Task: estimate the harmonic transition-state theory on optB88-vdW//rev-vdW-DF2 result for the splitting of surface-bound BOC(CH3)(CHC(CH3)(O)) into surface-bound acac and one B adatom on the (100) face of Ir (acac: acetylacetonate) (remark: the same calculation in rev-vdW-DF2 missed its lab check on barriers; the barrier may be too low, as DFT didn't follow the whole path).
Answer: log10 of the forward rate constant in s⁻¹ (200 °C) 1.1, log10 of the forward rate constant in s⁻¹ (300 °C) 3.3, log10 of the forward rate constant in s⁻¹ (400 °C) 4.8 and log10 of the backward rate constant in s⁻¹ (300 °C, per site at unit coverages) 5.0

Q: What does harmonic transition-state theory on r²SCAN+rVV10//rev-vdW-DF2 give for the reaction Ni(EtCp)2* → Ni(cyclo[C(CHCH3)CHCHCHCH])(EtCp)* + H* on Al-terminated Ni2Al3(10-11) (remark: the same calculation in rev-vdW-DF2 missed its lab check on barriers)?
A: The log10 of the forward rate constant in s⁻¹ (200 °C) is 2.7, the log10 of the forward rate constant in s⁻¹ (300 °C) is 4.6, the log10 of the forward rate constant in s⁻¹ (400 °C) is 5.9, the log10 of the backward rate constant in s⁻¹ (300 °C, per site at unit coverages) is -20.8 and the log10 of the reaction probability per collision from the gas (300 °C) is -0.4.

Q: What does harmonic transition-state theory on RPBE//rev-vdW-DF2 give for the reaction Al(N(CH3)2)(hfac)* → Al(N(CH3)2)* + hfac* on Al/Cu-terminated η2-CuAl(001) (axes b < c < a) (hfac: hexafluoroacetylacetonate) (remark: the barrier may be too low, as DFT didn't follow the whole path)?
A: The log10 of the forward rate constant in s⁻¹ (200 °C) is -1.4, the log10 of the forward rate constant in s⁻¹ (300 °C) is 1.3, the log10 of the forward rate constant in s⁻¹ (400 °C) is 3.1 and the log10 of the backward rate constant in s⁻¹ (300 °C, per site at unit coverages) is 5.5.

Task: estimate the harmonic transition-state theory on optB88-vdW//rev-vdW-DF2 result for the reaction Mo((CH3)3CN)2(N(CH3)2)2* → Mo((CH3)3CN)2(CH3NCH2)(N(CH3)2)* + H* on Si-terminated tetragonal MoSi2(112) precovered with 19.4 Mo per nm² (1.65 nm² cell) (remark: the same calculation in rev-vdW-DF2 missed its lab check on clean surfaces' barriers; an adsorbed state may be short-lived; only an estimate, as no saddle converged; may be too fast, as any rise to the separated fragments isn't counted).
Answer: log10 of the forward rate constant in s⁻¹ (200 °C) 10.4, log10 of the forward rate constant in s⁻¹ (300 °C) 11.0 and log10 of the forward rate constant in s⁻¹ (400 °C) 11.3

Task: estimate the harmonic transition-state theory on RPBE//rev-vdW-DF2 result for the reaction CH3C(CH2)NCH2* → CH3C(CH2)NCH* + H* on Ni/Si-terminated NiSi(010) (axes b < a < c).
Answer: log10 of the forward rate constant in s⁻¹ (200 °C) -2.6, log10 of the forward rate constant in s⁻¹ (300 °C) 0.2, log10 of the forward rate constant in s⁻¹ (400 °C) 2.1, log10 of the backward rate constant in s⁻¹ (300 °C, per site at unit coverages) 5.3 and log10 of the reaction probability per collision from the gas (300 °C) -1.0

Task: estimate the harmonic transition-state theory on optB88-vdW//rev-vdW-DF2 result for the reaction Al(CH3)2(Cp)* → Al(CH3)2* + (Cp)* on Al-terminated D023-ZrAl3(110) (remark: the same calculation in rev-vdW-DF2 missed its lab check on barriers; the barrier may be far too high, as the path may not begin at the reactant's lowest pose).
Answer: log10 of the forward rate constant in s⁻¹ (200 °C) 8.6, log10 of the forward rate constant in s⁻¹ (300 °C) 9.4, log10 of the forward rate constant in s⁻¹ (400 °C) 9.9, log10 of the backward rate constant in s⁻¹ (300 °C, per site at unit coverages) 6.3 and log10 of the reaction probability per collision from the gas (300 °C) 0.0

Task: estimate the harmonic transition-state theory on optB88-vdW//rev-vdW-DF2 result for the reaction Rh(EtCp)(cod)* → Rh(cyclo[CCH2CH2CHCHCH2CH2CH])(EtCp)* + H* on Rh(211) precovered with 7.9 NH per nm² (1.78 nm² cell, cod: 1,5-cyclooctadiene) (remark: the same calculation in rev-vdW-DF2 missed its lab check on clean surfaces' barriers; may be too fast, as any rise to the separated fragments isn't counted).
Answer: log10 of the forward rate constant in s⁻¹ (200 °C) 6.9, log10 of the forward rate constant in s⁻¹ (300 °C) 7.9 and log10 of the forward rate constant in s⁻¹ (400 °C) 8.6

Task: estimate the harmonic transition-state theory on r²SCAN+rVV10//rev-vdW-DF2 result for the reaction Mo(Cp)* + H* → Mo* + CpH* on Mo(110) (remark: the same calculation in rev-vdW-DF2 missed its lab check on barriers; an adsorbate's ring lies on the surface, and has nearly left its metal; the saddle is only one stage's, and another may be higher; the barrier may be far too high, as the path may not begin at the reactant's lowest pose; DFT didn't follow the whole path).
Answer: log10 of the forward rate constant in s⁻¹ (200 °C, per site at unit coverages) 1.5, log10 of the forward rate constant in s⁻¹ (300 °C, per site at unit coverages) 3.4 and log10 of the forward rate constant in s⁻¹ (400 °C, per site at unit coverages) 4.8

Task: estimate the harmonic transition-state theory on optB88-vdW//rev-vdW-DF2 result for the surface reaction H2* + F* → HF* + H* on the Hf/N-terminated HfN(100) surface (remark: the same calculation in rev-vdW-DF2 missed its lab check on barriers; freeing the products takes more than this barrier; only an estimate, as no saddle converged; a reactant or product has no intact minimum).
Answer: log10 of the forward rate constant in s⁻¹ (200 °C, per site at unit coverages) -5.8, log10 of the forward rate constant in s⁻¹ (300 °C, per site at unit coverages) -2.8 and log10 of the forward rate constant in s⁻¹ (400 °C, per site at unit coverages) -0.8

Q: What does harmonic transition-state theory on RPBE//rev-vdW-DF2 give for the reaction HCl* → Cl* + H* on Ni-terminated δ-Ni2Si(100) (axes b < a < c) precovered with 3.8 SiCl per nm² (1.05 nm² cell)?
A: The log10 of the forward rate constant in s⁻¹ (200 °C) is 10.8, the log10 of the forward rate constant in s⁻¹ (300 °C) is 11.0, the log10 of the forward rate constant in s⁻¹ (400 °C) is 11.2 and the log10 of the backward rate constant in s⁻¹ (300 °C, per site at unit coverages) is 6.2.

Task: estimate the harmonic transition-state theory on RPBE//rev-vdW-DF2 result for the reaction Ru(CO)5* → Ru(CO)4* + CO* on Al-terminated RuAl(100) whose surface already holds 3.1 CH3CH(CH2)CH3 per nm² (1.61 nm² cell) (remark: may be too fast, as any rise to the separated fragments isn't counted; the reactant is unbound in this method, so this means little).
Answer: log10 of the forward rate constant in s⁻¹ (200 °C) 4.5, log10 of the forward rate constant in s⁻¹ (300 °C) 6.1 and log10 of the forward rate constant in s⁻¹ (400 °C) 7.2

Q: What does harmonic transition-state theory on r²SCAN+rVV10//rev-vdW-DF2 give for the reaction Co(CH2CHCH2)(CO)3* → Co(CH2CHCH2)(CO)2* + CO* on Si-terminated CoSi2(111) whose surface already holds 5.4 CH3 per nm² (1.49 nm² cell) (remark: the same calculation in rev-vdW-DF2 missed its lab check on clean surfaces' barriers; the surface itself rearranges; only an estimate, as no saddle converged; may be too fast, as any rise to the separated fragments isn't counted)?
A: The log10 of the forward rate constant in s⁻¹ (200 °C) is 2.3, the log10 of the forward rate constant in s⁻¹ (300 °C) is 4.2 and the log10 of the forward rate constant in s⁻¹ (400 °C) is 5.6.